DFT results

Task: estimate the SevenNet-l3i5 (machine-learned potential) result for Sc4SbTe3S in Cm.
Answer: ΔEf -1.30 eV/atom

Task: estimate the PET-OMat-S (machine-learned potential) result for VCl3 in C2/m (remark: doubtful: it includes the strain energy of another functional's geometry).
Answer: ΔEf -1.44 eV/atom
As measured, VCl3 (BiI3 type, R-3) has a formation enthalpy of -134 kcal/mol (298 K).

Q: What does DFT-PBEsol give for HgZnSeTe in Cc?
A: The ΔEf is -0.34 eV/atom.

Task: estimate the r²SCAN+rVV10 result for FeRuPt4Ni4 in P4mm (remark: doubtful: it includes the strain energy of another functional's geometry).
Answer: ΔEf -0.07 eV/atom

Q: What does SevenNet-l3i5 (machine-learned potential) give for HfNb3Co8Ru4 in Pm-3m?
A: The ΔEf is -0.04 eV/atom.

Q: What does DFT-r2SCAN give for In2AlP2Sb in P-3m1?
A: The ΔEf is -0.13 eV/atom.

Task: estimate the PET-OMat-S (machine-learned potential) result for Pb3Mn5S8 in P3m1 (remark: not the ground state).
Answer: ΔEf -0.46 eV/atom

Task: estimate the rev-vdW-DF2 result for PbGeO3 in Pmmn.
Answer: ΔEf -1.36 eV/atom